formula, space group, case, method, remark, result
chalcopyrite CuTlSe2(110), -, 8.3 Å thick film, revPBE, -, valence band maximum below the vacuum level 4.78 eV
Ag2S, Pn-3m, -, PBE, -, highest Γ-point phonon frequency of the simulation cell 353.1 1/cm
Cd3HgSeTe3(11-20), R3m, 9.1 Å thick film, PET-MAD-S 1.6 (machine-learned potential), -, γ_surf 0.25 J/m²
1T-TiSe2, -, -, SCAN, -, density of electronic states g(E) within roughly 0.2 eV on either side of the Fermi level 0.241 states/eV per atom; ⟨vF⟩ 3.949 10⁵ m/s
InScN2, Cm, "C_N defect (site 2 of 6), site fraction 1/18", MACE-MPA-0 (machine-learned potential), -, substitution energy E_sub 2.18 eV
ScBi2AlO6, R3, "Sc_Bi[0] defect (site 2 of 2), 30 atoms/cell", HSE06, -, calculated maximum gap around the Fermi energy 4.209 eV; calculated HOMO-LUMO gap 4.209 eV
Al6As4SbP, C222, "Te_As defect (site 2 of 2), 12.5% Te substitution", r2SCAN, -, length of lattice vector a 5.757 angstrom; unit-cell parameter b 17.15 angstrom; lattice parameter c 5.801 angstrom; mean dopant-site bond length (CN = 4) 2.702 angstrom; change in average atomic volume 1.789 %
W3MoS7Se, P3m1, "Sb_Se defect, site fraction 1/4", PBE+D3(BJ), "doubtful: the moment doesn't fit the electron count, so bands are partly filled on this k-mesh", net spin magnetisation per cell 0.625 μ_B; maximum atom-resolved spin moment 0.064 μ_B